Simulation summary

We ran r2SCAN meta-GGA on cubic TiW2Al [Fm-3m] and found that its net magnetic moment is 0.12 μB/atom.
We ran r2SCAN meta-GGA on trigonal CaBi2O6 (2-1-12) [P-31m] and found that its surface energy is 0.91 J/m2.
When Pr4Mn8GeSi3C4 [Pm] is calculated with DFT (PBEsol), the formation energy is -0.37 eV/atom.
We ran r2SCAN+rVV10 on orthorhombic GaHfF7 [Fddd] and found that its volume is 12.1 Å³/atom.
We ran r2SCAN+rVV10 on Pd2Au2MoTe5 [P4/mmm] and found that its volume is 22.8 Å³/atom.
When monoclinic CTeO5 [P2_1/c] is calculated with r2SCAN+rVV10, the density is 3.51 g/cm³, the energy above competing phases is 66 meV/atom and the cohesive energy is 4.60 eV/atom.
We ran r2SCAN meta-GGA on hexagonal V9Os3Ir2B22 [P-6m2] and found that its volume is 8.6 Å³/atom.
When MnCoP [Pnma] is calculated with r2SCAN meta-GGA, the density is 7.10 g/cm³, the energy above competing phases is -103 meV/atom, the cohesive energy is 4.42 eV/atom and the states at Fermi level is 0.29 per eV per atom.